- Ba<sub>2</sub>SrY<sub>3</sub>Ag<sub>3</sub>In<sub>3</sub> (No. 44): r²SCAN D(E) averaged from about 0.4 eV below to about 0.4 eV above E<sub>F</sub> 0.634 states/eV per atom
- Ni2B (I4/mcm): HSE06 D(E) averaged from about 0.4 eV below to about 0.4 eV above E<sub>F</sub> 0.376 states/eV per atom
- YHf<sub>2</sub>Zn<sub>6</sub> (No. 191), neutral yttrium-on-zinc antisite, periodic cell with 27 atoms: mBEEF D(E) averaged from about 0.4 eV below to about 0.4 eV above E<sub>F</sub> 0.531 states/eV per atom
- PbCd<sub>4</sub>SeTe<sub>4</sub> (No. 69): r2SCAN-L D(E) averaged from about 0.4 eV below to about 0.4 eV above E<sub>F</sub> 0.314 states/eV per atom
- SnSi<sub>2</sub>Ge<sub>3</sub> (No. 4), neutral tin-on-germanium antisite (next to 1 Si and 3 Sn), periodic cell with 24 atoms: SCAN D(E) averaged from about 0.4 eV below to about 0.4 eV above E<sub>F</sub> 0.113 states/eV per atom
- Zr<sub>2</sub>Pt<sub>9</sub>Sn (No. 123), copper on the platinum site (site 2 of 4), 1/18 substitution: HSE06 D(E) averaged from about 0.4 eV below to about 0.4 eV above E<sub>F</sub> 0.168 states/eV per atom
- Hf<sub>2</sub>NiAsP (No. 194), silver on the nickel site, 1/6 substitution: HISS D(E) averaged from about 0.4 eV below to about 0.4 eV above E<sub>F</sub> 0.215 states/eV per atom
- WHfTe<sub>3</sub>S (No. 8): r2SCAN+rVV10 D(E) averaged from about 0.4 eV below to about 0.4 eV above E<sub>F</sub> 0.549 states/eV per atom, G<sub>VRH</sub> 18.96 GPa, E<sub>Hill</sub> 47.54 GPa, ν (Hill average) 0.254
- V<sub>4</sub>Mo<sub>3</sub>Co (No. 123), niobium on the molybdenum site (8-fold site), 1/12 substitution: r2SCAN+rVV10 D(E) averaged from about 0.4 eV below to about 0.4 eV above E<sub>F</sub> 0.832 states/eV per atom, spin polarization near the Fermi level 19.88 %, total magnetization of the cell 5.371 μB, highest spin moment of any atom 1.519 μB
- Ba<sub>2</sub>YFe<sub>3</sub>O<sub>8</sub> (No. 123), fluorine on the oxygen site (site 3 of 3), dopant: F, 6.25%: TM (remark: not the ground state; doubtful) D(E) averaged from about 0.4 eV below to about 0.4 eV above E<sub>F</sub> 0.328 states/eV per atom, spin polarization near the Fermi level -22.16 %, total magnetization of the cell 7.573 μB, highest spin moment of any atom 3.782 μB
- Hf<sub>3</sub>Ta<sub>2</sub>NbC<sub>6</sub> (No. 2), neutral niobium-on-hafnium antisite (site 1 of 2), periodic cell with 24 atoms: HISS D(E) averaged from about 0.4 eV below to about 0.4 eV above E<sub>F</sub> 0.226 states/eV per atom
- SrMgPt<sub>2</sub>Zn (No. 119): HSE06 D(E) averaged from about 0.4 eV below to about 0.4 eV above E<sub>F</sub> 0.286 states/eV per atom
- Zr<sub>6</sub>RhSb<sub>2</sub> (No. 157): TM D(E) averaged from about 0.4 eV below to about 0.4 eV above E<sub>F</sub> 0.811 states/eV per atom
- HfCo<sub>2</sub>Al<sub>5</sub> (No. 139), manganese on the cobalt site, 1/8 substitution: HSE03 D(E) averaged from about 0.4 eV below to about 0.4 eV above E<sub>F</sub> 0.282 states/eV per atom, spin polarization near the Fermi level -11.57 %, total magnetization of the cell 9.427 μB, highest spin moment of any atom 3.646 μB
- Ta<sub>5</sub>WAl<sub>2</sub>C<sub>4</sub> (No. 164): GGA-PBEsol D(E) averaged from about 0.4 eV below to about 0.4 eV above E<sub>F</sub> 0.310 states/eV per atom
- h-W<sub>2</sub>N<sub>3</sub>: rVV10 D(E) averaged from about 0.4 eV below to about 0.4 eV above E<sub>F</sub> 0.404 states/eV per atom